First-principles data

DD-r²SCAN run on alpha-quartz silica [P3221, no. 154], (C_O + P_Si) complex, net spin 1 μB at charge 0 and 0 μB at charge -1 (remark: such values missed their lab check) finished: energy released on relaxing charge state 0 from the equilibrium geometry of charge state -1 to its own = 1.28 eV, mean number of phonons emitted (Huang–Rhys factor) on relaxing in charge state 0 from the charge -1 geometry = 22, ħω_eff, charge state q = 0, along the 0/-1 configuration coordinate = 48 meV, energy released on relaxing charge state -1 from the equilibrium geometry of charge state 0 to its own = 1.28 eV, mean number of phonons emitted (Huang–Rhys factor) on relaxing in charge state -1 from the charge 0 geometry = 22, ħω_eff, charge state q = -1, along the 0/-1 configuration coordinate = 49 meV
DD-r²SCAN run on wurtzite zinc oxide, As_O, net spin 2 μB at charge +1 and 1 μB at charge 0 (remark: such values missed their lab check) finished: energy released on relaxing charge state +1 from the equilibrium geometry of charge state 0 to its own = 0.68 eV, mean number of phonons emitted (Huang–Rhys factor) on relaxing in charge state +1 from the charge 0 geometry = 25, ħω_eff, charge state q = +1, along the +1/0 configuration coordinate = 22 meV, energy released on relaxing charge state 0 from the equilibrium geometry of charge state +1 to its own = 0.72 eV, mean number of phonons emitted (Huang–Rhys factor) on relaxing in charge state 0 from the charge +1 geometry = 23, ħω_eff, charge state q = 0, along the +1/0 configuration coordinate = 26 meV
HSE06 hybrid DFT run on HfZrO4 (HZO) [Pc, no. 7], S_O, on the O site with 2 Hf + 1 Zr neighbours at a mean 2.11 Å, net spin 1 μB at charge +3 and 0 μB at charge +2, in a metastable form at charge +2 (remark: one charge is never the lowest (negative U); such values missed their lab check) finished: energy released on relaxing charge state +3 from the equilibrium geometry of charge state +2 to its own = 1.17 eV, mean number of phonons emitted (Huang–Rhys factor) on relaxing in charge state +3 from the charge +2 geometry = 32, ħω_eff, charge state q = +3, along the +3/+2 configuration coordinate = 31 meV, energy released on relaxing charge state +2 from the equilibrium geometry of charge state +3 to its own = 1.67 eV, mean number of phonons emitted (Huang–Rhys factor) on relaxing in charge state +2 from the charge +3 geometry = 46, ħω_eff, charge state q = +2, along the +3/+2 configuration coordinate = 33 meV
HISS run on monoclinic ZrO2 [P21/c], Ag on Zr's site, net spin 0 μB at charge -1 and 1 μB at charge -2 (remark: such values missed their lab check) finished: energy released on relaxing charge state -1 from the equilibrium geometry of charge state -2 to its own = 1.33 eV, mean number of phonons emitted (Huang–Rhys factor) on relaxing in charge state -1 from the charge -2 geometry = 36, ħω_eff, charge state q = -1, along the -1/-2 configuration coordinate = 32 meV, energy released on relaxing charge state -2 from the equilibrium geometry of charge state -1 to its own = 1.39 eV, mean number of phonons emitted (Huang–Rhys factor) on relaxing in charge state -2 from the charge -1 geometry = 42, ħω_eff, charge state q = -2, along the -1/-2 configuration coordinate = 29 meV
DD-r²SCAN run on ferroelectric orthorhombic hafnium oxide, W_Hf, net spin 0 μB at charge -4 and 1 μB at charge -5 (remark: one charge is never the lowest (negative U); an unsure charge correction; such values missed their lab check) finished: energy released on relaxing charge state -4 from the equilibrium geometry of charge state -5 to its own = 1.05 eV, mean number of phonons emitted (Huang–Rhys factor) on relaxing in charge state -4 from the charge -5 geometry = 34, ħω_eff, charge state q = -4, along the -4/-5 configuration coordinate = 25 meV, energy released on relaxing charge state -5 from the equilibrium geometry of charge state -4 to its own = 0.93 eV, mean number of phonons emitted (Huang–Rhys factor) on relaxing in charge state -5 from the charge -4 geometry = 30, ħω_eff, charge state q = -5, along the -4/-5 configuration coordinate = 24 meV
HISS run on rhombohedral lanthanum aluminate, vanadium substituting for Al, net spin 2 μB at charge 0 and 3 μB at charge -1 (remark: such values missed their lab check) finished: energy released on relaxing charge state 0 from the equilibrium geometry of charge state -1 to its own = 1.11 eV, mean number of phonons emitted (Huang–Rhys factor) on relaxing in charge state 0 from the charge -1 geometry = 21, ħω_eff, charge state q = 0, along the 0/-1 configuration coordinate = 46 meV, energy released on relaxing charge state -1 from the equilibrium geometry of charge state 0 to its own = 1.08 eV, mean number of phonons emitted (Huang–Rhys factor) on relaxing in charge state -1 from the charge 0 geometry = 21, ħω_eff, charge state q = -1, along the 0/-1 configuration coordinate = 45 meV
HISS run on bixbyite indium oxide, C_O, net spin 0 μB at charge +6 and 1 μB at charge +5 (remark: it has rearranged away from the named sites; one charge is never the lowest (negative U); an unsure charge correction; from an extrapolated curve; such values missed their lab check) finished: energy released on relaxing charge state +5 from the equilibrium geometry of charge state +6 to its own = 0.78 eV, mean number of phonons emitted (Huang–Rhys factor) on relaxing in charge state +5 from the charge +6 geometry = 33
HISS run on diamond-cubic germanium [Fd-3m, no. 227], (Si_Ge + V_Ge) complex, net spin 1 μB at charge -1 and 2 μB at charge -2 (remark: the spin is unsure; the pair isn't bound at some charges; such values missed their lab check) finished: energy released on relaxing charge state -1 from the equilibrium geometry of charge state -2 to its own = 0.02 eV, mean number of phonons emitted (Huang–Rhys factor) on relaxing in charge state -1 from the charge -2 geometry = 2.7, ħω_eff, charge state q = -1, along the -1/-2 configuration coordinate = 8 meV, energy released on relaxing charge state -2 from the equilibrium geometry of charge state -1 to its own = 0.19 eV, mean number of phonons emitted (Huang–Rhys factor) on relaxing in charge state -2 from the charge -1 geometry = 20, ħω_eff, charge state q = -2, along the -1/-2 configuration coordinate = 10 meV
DD-r²SCAN run on corundum (alumina), (Ga_Al + H_i) complex, net spin 0 μB at charge -1 and 1 μB at charge -2 (remark: from an extrapolated curve; such values missed their lab check) finished: energy released on relaxing charge state -2 from the equilibrium geometry of charge state -1 to its own = 1.93 eV, mean number of phonons emitted (Huang–Rhys factor) on relaxing in charge state -2 from the charge -1 geometry = 37
HSE06 hybrid DFT run on diamond cubic silicon [Fd-3m, no. 227], (N_Si + Zn_Si) complex, net spin 1 μB at charge 0 and 0 μB at charge -1 (remark: from an extrapolated curve; such values missed their lab check) finished: energy released on relaxing charge state 0 from the equilibrium geometry of charge state -1 to its own = 0.14 eV, mean number of phonons emitted (Huang–Rhys factor) on relaxing in charge state 0 from the charge -1 geometry = 12
r2SCAN meta-GGA run on c-boron nitride, V_B, net spin 1 μB at charge -2 and 0 μB at charge -3 (remark: such values missed their lab check) finished: energy released on relaxing charge state -2 from the equilibrium geometry of charge state -3 to its own = 0.34 eV, mean number of phonons emitted (Huang–Rhys factor) on relaxing in charge state -2 from the charge -3 geometry = 2.8, ħω_eff, charge state q = -2, along the -2/-3 configuration coordinate = 99 meV, energy released on relaxing charge state -3 from the equilibrium geometry of charge state -2 to its own = 0.49 eV, mean number of phonons emitted (Huang–Rhys factor) on relaxing in charge state -3 from the charge -2 geometry = 3.8, ħω_eff, charge state q = -3, along the -2/-3 configuration coordinate = 119 meV
DD-r²SCAN run on rutile tin dioxide [P42/mnm, no. 136], Ir_Sn, net spin 1 μB at charge +2 and 2 μB at charge +1 (remark: such values missed their lab check) finished: energy released on relaxing charge state +2 from the equilibrium geometry of charge state +1 to its own = 0.71 eV, mean number of phonons emitted (Huang–Rhys factor) on relaxing in charge state +2 from the charge +1 geometry = 14, ħω_eff, charge state q = +2, along the +2/+1 configuration coordinate = 40 meV, energy released on relaxing charge state +1 from the equilibrium geometry of charge state +2 to its own = 0.78 eV, mean number of phonons emitted (Huang–Rhys factor) on relaxing in charge state +1 from the charge +2 geometry = 15, ħω_eff, charge state q = +1, along the +2/+1 configuration coordinate = 44 meV
r2SCAN meta-GGA run on 4H-silicon carbide [P63mc, no. 186], (P_Si + V_C) complex, on the hexagonal site of Si and the quasi-cubic site of C, net spin 0 μB at charge +3 and 1 μB at charge +2, in a metastable form at charge +2 (remark: the pair isn't bound at some charges; such values missed their lab check) finished: energy released on relaxing charge state +3 from the equilibrium geometry of charge state +2 to its own = 0.42 eV, mean number of phonons emitted (Huang–Rhys factor) on relaxing in charge state +3 from the charge +2 geometry = 11, ħω_eff, charge state q = +3, along the +3/+2 configuration coordinate = 33 meV, energy released on relaxing charge state +2 from the equilibrium geometry of charge state +3 to its own = 0.46 eV, mean number of phonons emitted (Huang–Rhys factor) on relaxing in charge state +2 from the charge +3 geometry = 11, ħω_eff, charge state q = +2, along the +3/+2 configuration coordinate = 36 meV
DD-r²SCAN run on wurtzite gallium nitride [P63mc, no. 186], (Li_Ga + S_N) complex, net spin 1 μB at charge 0 and 0 μB at charge -1 (remark: such values missed their lab check) finished: energy released on relaxing charge state 0 from the equilibrium geometry of charge state -1 to its own = 0.63 eV, mean number of phonons emitted (Huang–Rhys factor) on relaxing in charge state 0 from the charge -1 geometry = 15, ħω_eff, charge state q = 0, along the 0/-1 configuration coordinate = 36 meV, energy released on relaxing charge state -1 from the equilibrium geometry of charge state 0 to its own = 0.76 eV, mean number of phonons emitted (Huang–Rhys factor) on relaxing in charge state -1 from the charge 0 geometry = 17, ħω_eff, charge state q = -1, along the 0/-1 configuration coordinate = 41 meV
DD-r²SCAN run on β-silicon nitride, (O_N + V_N) complex, on the N site with 3 Si neighbours at a mean 1.73 Å and the N site with 3 Si neighbours at a mean 1.74 Å, net spin 1 μB at charge -1 and 0 μB at charge -2 (remark: such values missed their lab check) finished: energy released on relaxing charge state -1 from the equilibrium geometry of charge state -2 to its own = 1.02 eV, mean number of phonons emitted (Huang–Rhys factor) on relaxing in charge state -1 from the charge -2 geometry = 27, ħω_eff, charge state q = -1, along the -1/-2 configuration coordinate = 33 meV, energy released on relaxing charge state -2 from the equilibrium geometry of charge state -1 to its own = 0.87 eV, mean number of phonons emitted (Huang–Rhys factor) on relaxing in charge state -2 from the charge -1 geometry = 20, ħω_eff, charge state q = -2, along the -1/-2 configuration coordinate = 36 meV
DD-r²SCAN run on alpha-quartz germanium dioxide [P3121, no. 152], S_O, net spin 0 μB at charge +2 and 1 μB at charge +1, in a metastable form at charge +1 (remark: it has rearranged away from the named sites; the same atoms are lower as another defect; such values missed their lab check) finished: energy released on relaxing charge state +2 from the equilibrium geometry of charge state +1 to its own = 1.89 eV, mean number of phonons emitted (Huang–Rhys factor) on relaxing in charge state +2 from the charge +1 geometry = 96, ħω_eff, charge state q = +2, along the +2/+1 configuration coordinate = 17 meV, energy released on relaxing charge state +1 from the equilibrium geometry of charge state +2 to its own = 1.93 eV, mean number of phonons emitted (Huang–Rhys factor) on relaxing in charge state +1 from the charge +2 geometry = 120, ħω_eff, charge state q = +1, along the +2/+1 configuration coordinate = 14 meV
HISS run on sphalerite zinc selenide, As_Se, net spin 1 μB at charge 0 and 0 μB at charge -1 (remark: such values missed their lab check) finished: energy released on relaxing charge state 0 from the equilibrium geometry of charge state -1 to its own = 0.41 eV, mean number of phonons emitted (Huang–Rhys factor) on relaxing in charge state 0 from the charge -1 geometry = 23, ħω_eff, charge state q = 0, along the 0/-1 configuration coordinate = 16 meV, energy released on relaxing charge state -1 from the equilibrium geometry of charge state 0 to its own = 0.61 eV, mean number of phonons emitted (Huang–Rhys factor) on relaxing in charge state -1 from the charge 0 geometry = 24, ħω_eff, charge state q = -1, along the 0/-1 configuration coordinate = 25 meV
r2SCAN meta-GGA run on Si2N2O [Cmc21], P on Si's site, net spin 1 μB at charge -2 and 0 μB at charge -3, in a metastable form at charge -2 (remark: it has rearranged away from the named sites; one charge is never the lowest (negative U); such values missed their lab check) finished: energy released on relaxing charge state -2 from the equilibrium geometry of charge state -3 to its own = 1.12 eV, mean number of phonons emitted (Huang–Rhys factor) on relaxing in charge state -2 from the charge -3 geometry = 28, ħω_eff, charge state q = -2, along the -2/-3 configuration coordinate = 33 meV, energy released on relaxing charge state -3 from the equilibrium geometry of charge state -2 to its own = 1.11 eV, mean number of phonons emitted (Huang–Rhys factor) on relaxing in charge state -3 from the charge -2 geometry = 26, ħω_eff, charge state q = -3, along the -2/-3 configuration coordinate = 35 meV
HISS run on wurtzite aluminum nitride, (Ga_Al + V_N) complex, net spin 1 μB at charge 0 and 0 μB at charge -1, in a metastable form at charge 0 (remark: such values missed their lab check) finished: energy released on relaxing charge state 0 from the equilibrium geometry of charge state -1 to its own = 0.87 eV, mean number of phonons emitted (Huang–Rhys factor) on relaxing in charge state 0 from the charge -1 geometry = 16, ħω_eff, charge state q = 0, along the 0/-1 configuration coordinate = 46 meV, energy released on relaxing charge state -1 from the equilibrium geometry of charge state 0 to its own = 0.84 eV, mean number of phonons emitted (Huang–Rhys factor) on relaxing in charge state -1 from the charge 0 geometry = 15, ħω_eff, charge state q = -1, along the 0/-1 configuration coordinate = 48 meV
r2SCAN meta-GGA run on C [Fd-3m], interstitial B, net spin 1 μB at charge 0 and 0 μB at charge -1 (remark: the same atoms are lower as another defect; may be a broken-symmetry spin state; it has rearranged away from the named sites; such values missed their lab check) finished: energy released on relaxing charge state 0 from the equilibrium geometry of charge state -1 to its own = 0.34 eV, mean number of phonons emitted (Huang–Rhys factor) on relaxing in charge state 0 from the charge -1 geometry = 6.6, ħω_eff, charge state q = 0, along the 0/-1 configuration coordinate = 51 meV, energy released on relaxing charge state -1 from the equilibrium geometry of charge state 0 to its own = 0.41 eV, mean number of phonons emitted (Huang–Rhys factor) on relaxing in charge state -1 from the charge 0 geometry = 6.2, ħω_eff, charge state q = -1, along the 0/-1 configuration coordinate = 65 meV
DD-r²SCAN run on zinc-blende gallium arsenide, (Se_As + V_As) complex, net spin 0 μB at charge +2 and 1 μB at charge +1 (remark: one charge is never the lowest (negative U); the pair isn't bound at some charges; such values missed their lab check) finished: energy released on relaxing charge state +2 from the equilibrium geometry of charge state +1 to its own = 0.56 eV, energy released on relaxing charge state +1 from the equilibrium geometry of charge state +2 to its own = 0.52 eV
HSE06 hybrid DFT run on zinc-blende gallium phosphide, As_Ga, net spin 0 μB at charge 0 and 1 μB at charge -1 (remark: such values missed their lab check) finished: energy released on relaxing charge state 0 from the equilibrium geometry of charge state -1 to its own = 0.64 eV, mean number of phonons emitted (Huang–Rhys factor) on relaxing in charge state 0 from the charge -1 geometry = 37, ħω_eff, charge state q = 0, along the 0/-1 configuration coordinate = 17 meV, ħω_eff, charge state q = -1, along the 0/-1 configuration coordinate = 8 meV
HISS run on monoclinic gallium oxide, (Ca_Ga + V_O) complex, on the O site with 3 Ga neighbours at a mean 1.91 Å and the Ga site with 6 O neighbours at a mean 2.00 Å, net spin 1 μB at charge 0 and 0 μB at charge -1, in a metastable form at charge -1 (remark: one charge is never the lowest (negative U); such values missed their lab check) finished: energy released on relaxing charge state 0 from the equilibrium geometry of charge state -1 to its own = 1.58 eV, mean number of phonons emitted (Huang–Rhys factor) on relaxing in charge state 0 from the charge -1 geometry = 58, ħω_eff, charge state q = 0, along the 0/-1 configuration coordinate = 24 meV, energy released on relaxing charge state -1 from the equilibrium geometry of charge state 0 to its own = 1.32 eV, mean number of phonons emitted (Huang–Rhys factor) on relaxing in charge state -1 from the charge 0 geometry = 49, ħω_eff, charge state q = -1, along the 0/-1 configuration coordinate = 23 meV
r2SCAN meta-GGA run on rock-salt magnesium oxide, Re_Mg, net spin 3 μB at charge +2 and 2 μB at charge +1 (remark: such values missed their lab check) finished: energy released on relaxing charge state +2 from the equilibrium geometry of charge state +1 to its own = 1.18 eV, mean number of phonons emitted (Huang–Rhys factor) on relaxing in charge state +2 from the charge +1 geometry = 15, ħω_eff, charge state q = +2, along the +2/+1 configuration coordinate = 78 meV, energy released on relaxing charge state +1 from the equilibrium geometry of charge state +2 to its own = 1.17 eV, mean number of phonons emitted (Huang–Rhys factor) on relaxing in charge state +1 from the charge +2 geometry = 15, ħω_eff, charge state q = +1, along the +2/+1 configuration coordinate = 76 meV